Computed values

When RuNiGe2 (space group P4/mmm) (+1.8% shear strain between [110] and [001]) is calculated with r²SCAN, the density of electronic states g(E) within roughly 0.2 eV on either side of the Fermi level is 0.465 states/eV per atom, the mean carrier speed at the Fermi energy is 4.527 10⁵ m/s, the elastic strain energy is 0.405 meV per atom and the shearing stress is 0.560 GPa. We ran PBEsol on MgCuZn (space group #74) and found that its density of electronic states g(E) within roughly 0.2 eV on either side of the Fermi level is 0.239 states/eV per atom. We ran PBEsol on Fe2CoPd (space group #123) (-2.4% uniaxial strain along [001]) and found that its density of electronic states g(E) within roughly 0.2 eV on either side of the Fermi level is 0.727 states/eV per atom, its mean carrier speed at the Fermi energy is 3.360 10⁵ m/s, its spin polarisation near the Fermi level is -60.44 % and its largest local spin magnetic moment μ_spin is 2.794 μ_B. We ran AM05 on Cu2CdZnO4 (space group #123) and found that its density of electronic states g(E) within roughly 0.2 eV on either side of the Fermi level is 0.487 states/eV per atom. When PbBe2Ge2 (space group P4/nmm) is calculated with r²SCAN+D3(BJ) (remark: doubtful), the density of electronic states g(E) within roughly 0.2 eV on either side of the Fermi level is 0.186 states/eV per atom. When Ag3Cu3Sn2 (space group #6) (+1.5% biaxial strain in the (001) plane) is calculated with PBEsol, the density of electronic states g(E) within roughly 0.2 eV on either side of the Fermi level is 0.286 states/eV per atom, the elastic strain energy is 3.433 meV per atom and the average in-plane normal stress (+ tensile, − compressive) is 2.395 GPa. We ran vdW-DF-cx on AlCo (space group #221) (on the lattice of TiCo) and found that its density of electronic states g(E) within roughly 0.2 eV on either side of the Fermi level is 0.673 states/eV per atom, its mean carrier speed at the Fermi energy is 2.671 10⁵ m/s, its VRH shear modulus G is 83.38 GPa, its VRH Young's modulus is 202.4 GPa, its elastic stiffness coefficient c11 is 191.6 GPa and its elastic stiffness coefficient c12 is 81.04 GPa. In the lab, unstrained AlCo (B2, Pm-3m) shows a Young's modulus of 300 GPa (250 K). We ran r²SCAN on a two-dimensional crystal of TaSn3Se8 (remark: doubtful) and found that its density of electronic states g(E) within roughly 0.2 eV on either side of the Fermi level is 0.234 states/eV per atom. We ran PBEsol on NbSeF2 (space group #123) and found that its density of electronic states g(E) within roughly 0.2 eV on either side of the Fermi level is 0.485 states/eV per atom, its mean carrier speed at the Fermi energy is 4.949 10⁵ m/s, its VRH shear modulus G is 42.70 GPa, its VRH Young's modulus is 112.4 GPa, its elastic stiffness coefficient c11 is 246.7 GPa and its elastic stiffness coefficient c12 is 17.34 GPa. We ran revPBE on ZrNbSi4 (space group #22) and found that its density of electronic states g(E) within roughly 0.2 eV on either side of the Fermi level is 0.229 states/eV per atom. We ran PBE on HfOs (space group Pm-3m) and found that its density of electronic states g(E) within roughly 0.2 eV on either side of the Fermi level is 0.140 states/eV per atom, its Drude ħω_p (rms average over x, y and z) is 4.207 eV and its ρ × λ (directional average) is 24.80 10⁻¹⁶ Ω m². When KSn2BiF2 (space group P-6m2) (at 2 GPa) is calculated with PBE, the density of electronic states g(E) within roughly 0.2 eV on either side of the Fermi level is 0.361 states/eV per atom. We ran PBE on IrNiSi (space group #216) and found that its density of electronic states g(E) within roughly 0.2 eV on either side of the Fermi level is 0.882 states/eV per atom and its mean carrier speed at the Fermi energy is 3.367 10⁵ m/s. When NbP (space group #187) is calculated with r²SCAN, the density of electronic states g(E) within roughly 0.2 eV on either side of the Fermi level is 0.227 states/eV per atom, the VRH shear modulus G is 118.7 GPa, the VRH Young's modulus is 295.2 GPa, the elastic stiffness coefficient c11 is 276.8 GPa, the elastic stiffness coefficient c12 is 113.4 GPa and the elastic stiffness coefficient c13 is 145.0 GPa. When MnCoPt3Ni3 (space group P-4m2) (-1.5% biaxial strain in the (001) plane) is calculated with WC, the density of electronic states g(E) within roughly 0.2 eV on either side of the Fermi level is 1.304 states/eV per atom, the spin polarisation near the Fermi level is -49.96 % and the largest local spin magnetic moment μ_spin is 3.005 μ_B. We ran r²SCAN on NbTiSi4 (space group #22) and found that its density of electronic states g(E) within roughly 0.2 eV on either side of the Fermi level is 0.246 states/eV per atom. We ran PBE+D3(BJ) on 1T-IrTe2 (-1.5% biaxial strain in the (11-20) plane) and found that its density of electronic states g(E) within roughly 0.2 eV on either side of the Fermi level is 0.554 states/eV per atom, its mean carrier speed at the Fermi energy is 6.182 10⁵ m/s, its elastic strain energy is 3.788 meV per atom and its average in-plane normal stress (+ tensile, − compressive) is -1.780 GPa. When PtSeS (space group #156) (+3% biaxial strain in the (0001) plane) is calculated with LDA, the density of electronic states g(E) within roughly 0.2 eV on either side of the Fermi level is 0.220 states/eV per atom. We ran rev-vdW-DF2 on MoNbS4 (space group #187) and found that its density of electronic states g(E) within roughly 0.2 eV on either side of the Fermi level is 0.442 states/eV per atom. When Fe4Co (space group #166) is calculated with PBE (remark: doubtful), the density of electronic states g(E) within roughly 0.2 eV on either side of the Fermi level is 0.537 states/eV per atom. We ran WC on InGaNAs (space group #160) (-3% biaxial strain in the (0001) plane) and found that its density of electronic states g(E) within roughly 0.2 eV on either side of the Fermi level is 0.126 states/eV per atom. We ran PBE+rVV10L on a two-dimensional crystal of VSnSe4 and found that its density of electronic states g(E) within roughly 0.2 eV on either side of the Fermi level is 0.496 states/eV per atom, its spin polarisation near the Fermi level is 65.99 % and its largest local spin magnetic moment μ_spin is 1.071 μ_B. When BiRuO3 (space group P4mm) (at 20 GPa) is calculated with rev-vdW-DF2, the density of electronic states g(E) within roughly 0.2 eV on either side of the Fermi level is 0.568 states/eV per atom. We ran rev-vdW-DF2 on SnTiTe4 (space group P-3m1) (at 1.5 GPa) and found that its density of electronic states g(E) within roughly 0.2 eV on either side of the Fermi level is 0.551 states/eV per atom. We ran PBEsol on Ag2Ga (space group #189) (remark: doubtful) and found that its density of electronic states g(E) within roughly 0.2 eV on either side of the Fermi level is 0.298 states/eV per atom. We ran LAK on PtPdSi2 (space group Pmn21) (+3% uniaxial strain along [010]) and found that its density of electronic states g(E) within roughly 0.2 eV on either side of the Fermi level is 0.233 states/eV per atom. We ran WC on Fe2P-type Mn2P (on the lattice of Ru2P) and found that its density of electronic states g(E) within roughly 0.2 eV on either side of the Fermi level is 0.950 states/eV per atom, its spin polarisation near the Fermi level is -23.51 % and its largest local spin magnetic moment μ_spin is 2.902 μ_B. Experimentally, unstrained Mn2P (hexagonal, P-62m) has an ordered moment of 0.02 μB (for Mn, 4.2 K, Mn I site). When WMoSiN (space group Pmm2) is calculated with LDA, the density of electronic states g(E) within roughly 0.2 eV on either side of the Fermi level is 0.425 states/eV per atom and the mean carrier speed at the Fermi energy is 3.670 10⁵ m/s. We ran LDA on ZnMn3Te4 (space group #164) and found that its density of electronic states g(E) within roughly 0.2 eV on either side of the Fermi level is 0.748 states/eV per atom, its spin polarisation near the Fermi level is -17.73 % and its largest local spin magnetic moment μ_spin is 3.679 μ_B. When WGeSi (space group #107) (-3% biaxial strain in the (001) plane) is calculated with PBE, the density of electronic states g(E) within roughly 0.2 eV on either side of the Fermi level is 0.204 states/eV per atom and the mean carrier speed at the Fermi energy is 5.127 10⁵ m/s. When VSn2S3Se3 (space group #156) is calculated with PBE+D3(BJ), the density of electronic states g(E) within roughly 0.2 eV on either side of the Fermi level is 0.253 states/eV per atom, the spin polarisation near the Fermi level is 72.88 % and the largest local spin magnetic moment μ_spin is 1.246 μ_B. When Al2TeS (space group #69) (at 3 GPa) is calculated with rev-vdW-DF2, the density of electronic states g(E) within roughly 0.2 eV on either side of the Fermi level is 0.114 states/eV per atom.